First-principles data

Q: What does r2SCAN give for a neutral Zn vacancy in LaZnSbO [P4/nmm] (32-atom cell)?
A: The mean outward shift of the defect site's first shell of neighbours is -0.109 Å and the largest shift of a host atom is 0.148 Å.

Task: estimate the LDA result for a neutral V_Ti center in ordered Hf0.5Ti0.5N [#123] (simulation box of 32 atoms).
Answer: mean outward shift of the defect site's first shell of neighbours 0.092 Å and largest shift of a host atom 0.093 Å